DFT results

Zn<sub>2</sub>NiO<sub>4</sub> (011) surface (Imma, No. 74), terminated by 2 O (out of 3 O) over Zn by r2SCAN meta-GGA → WF 6.5 eV
YMoN<sub>3</sub> (001) surface (C2/c, No. 15), terminated by N over 2 N by r2SCAN meta-GGA → surface relaxation Δz of the outer N atoms (relative to the slab center, outward positive) -0.42 Å
monoclinic wolframite scandium niobate, point defect F<sub>O</sub>, Wyckoff position 4g (0.28, 0.39, 0.06) by r2SCAN with HSE06 band edges → emission linewidth at 300 K for hole capture by the 0 charge state 0.67 eV
Ru<sub>2</sub>FeSn (100) surface (Fm-3m, No. 225), terminated by 2 Ru over FeSn by r2SCAN meta-GGA → WF 4.2 eV